Calculated properties

fcc Pb(111)/cuprite Cu2O(111) by r2SCAN+rVV10 -> shortest film–substrate distance 2.70 angstrom, interface dipole -0.754 eV
TiSi2(010) (Cmcm)/tetragonal InGaAs2(100) [zincblende (110)] by r2SCAN+rVV10 -> shortest film–substrate distance 2.41 angstrom, interface dipole -1.02 eV
fcc Au(111)/monoclinic ZnSiO3(100) by r2SCAN+rVV10 -> shortest film–substrate distance 2.55 angstrom, interface dipole 0.00125 eV
fcc Ag(100)/cubic IrP3(100) by r2SCAN+rVV10 -> shortest film–substrate distance 2.49 angstrom, interface dipole -0.841 eV
P-3m1 Mg3Sb2(0001) on Fd-3m Si(111) by r2SCAN+rVV10 -> shortest film–substrate distance 2.62 angstrom
Fm-3m Ag(100) on I41/a BaMoO4(101), fit 3 by r2SCAN+rVV10 -> shortest film–substrate distance 2.51 angstrom, interface dipole 1.57 eV
Cmce Ga(001) on Fm-3m CaF2(111) by r2SCAN+rVV10 -> shortest film–substrate distance 2.20 angstrom, interface dipole 0.689 eV
hexagonal Pm(0001)/tetragonal Pr2O2Te(101), fit 2 by r2SCAN+rVV10 -> shortest film–substrate distance 2.29 angstrom, interface dipole 2.11 eV
Fm-3m Au(110) on C2/m AlWO4(20-1) by r2SCAN+rVV10 -> shortest film–substrate distance 2.18 angstrom, interface dipole -0.513 eV
tetragonal MoSi2(110)/monoclinic BiO2(111) by r2SCAN+rVV10 -> shortest film–substrate distance 1.64 angstrom, interface dipole -2.03 eV
P63/mcm Sc5Si3(10-10) on Pnma GdScO3(001) by r2SCAN+rVV10 -> shortest film–substrate distance 1.99 angstrom, interface dipole 0.446 eV
P42/mnm Ti2N(110) on I4/mmm Ba2HfS4(110) by r2SCAN+rVV10 -> shortest film–substrate distance 2.40 angstrom, interface dipole -0.819 eV